Calculated properties

r2SCAN+rVV10 run on KNaTl2Cl4 (P2/m) finished: ΔHf = -1.68 eV atom⁻¹
r2SCAN run on Co3CrTa2 (R-3m) finished: interband ε2 averaged over 800–2500 nm = 53